xenon (Xe) [R-3m], 4 GPa
functional: PET-OMat-S+D3(BJ) (machine-learned potential)
enthalpy relative to the fcc structure: 1.990 meV/atom

NiAuAg3In [P-6m2]
functional: PET-OMat-S (machine-learned potential)
volume: 17.4 Å³/atom

Gd2Pd6In [P-3m1], +0.75% uniaxial strain parallel to [0001]
functional: DFT (PBEsol)
mean transverse strain: -0.253 %

Ni5Al6 [Immm]
functional: DFT (PBEsol)
lowest optical phonon at the zone centre (negative if imaginary): 139.0 cm⁻¹

PbGeSi4N8 [Pm]
functional: MACE-MPA-0 (machine-learned potential)
bulk modulus: 141 GPa

Pb3Sc2O6 [I4/mmm]
functional: mBJ
mean electron mass: 0.50 m_e

CrMnRh4Al2 [P4/mmm]
functional: HSE06 hybrid DFT
energy of formation: -0.90 eV/atom

Zn2Ni12CuAg [Cmmm]
functional: optPBE-vdW
net moment: 0.29 μB/atom

Li2InNiF8 [Cmmm], 9 GPa
functional: LDA+U
largest spin moment on one atom: 2.295 μB

Ba4PBiSe [I4mm]
functional: HSE06 hybrid DFT
density: 4.694 g/cm³
mean distance to the nearest neighbour: 3.132 Å
lattice constant a: 5.888 Å
lattice constant c: 17.72 Å
mean distance from the Se site to its 5 nearest neighbours: 3.024 Å

MgZn4S3Se2 [I-4m2]
functional: HSE06 hybrid DFT
calculated smallest direct gap: 3.205 eV

HfWTi3C5 [R3m]
functional: DFT (PBEsol)
density of states within about 0.2 eV of the Fermi level: 0.254 states/eV per atom